DFT results

tetragonal In1 La1 Mg1 Sr1 (space group P4mm)
functional: PBEsol
elastic stiffness coefficient c<sub>13</sub>: 28.94 GPa
elastic stiffness coefficient c<sub>33</sub>: 41.49 GPa
elastic stiffness coefficient c<sub>44</sub>: 28.28 GPa
Poisson's ratio (Voigt–Reuss–Hill average): 0.282
longitudinal sound speed in the polycrystalline material: 3.403 km s⁻¹
shear sound speed (polycrystalline): 1.875 km s⁻¹

tetragonal La2 O5 Pd2(110) slab (space group P4<sub>2</sub>/m), slab thickness = 9.4 Å
functional: HISS
CBM depth below vacuum: 1.78 eV

rhombohedral Be1 Cs4 P2(11-20) slab (space group R-3m), slab thickness = 6.0 Å
functional: PET-MAD-S 1.6 (machine-learned potential)
surface formation energy: 0.19 J/m2

orthorhombic Bi1 La1 O6 Ru2 (space group Imm2), neutral vacant Ru site, 30 atoms per supercell, pure elements as reference
functional: r²SCAN
formation energy E<sub>f</sub>: -1.08 eV

triclinic Bi2 S1 Te2 (space group P-1), neutral Te-on-Bi antisite (6-fold site), 30 atoms per supercell
functional: HSE06
computed energy gap between occupied and unoccupied states: 0.000 eV

monoclinic Cs2 F4 O2 Te1(010) slab (space group C2/m), slab thickness = 12.5 Å
functional: r²SCAN
surface formation energy: 0.26 J/m2

Ti7Nb3 (space group C2/m)
functional: HSEsol
N(E) within ~0.2 eV of E<sub>F</sub>: 1.083 states/eV per atom

cubic Ag3 P1 Se4 (space group P-43m)
functional: PBEsol
volume per atom: 24.3 Å³/atom